Calculated properties

H_i in the interface region of HfO₂ on Ga-terminated GaAs(001) (5.4 Å into the GaAs from interface 2, the lower cation-terminated (001) face of GaAs against HfO2, bonded to 1 As + 1 Ga at charge +1, bonded to 1 Ga at charge -1) was studied in DFT-HSE06 (remark: one site in one model; this method missed its lab check), where its A_iso(75As) of the atom with the highest spin population, q = 0 equals 313.9 MHz.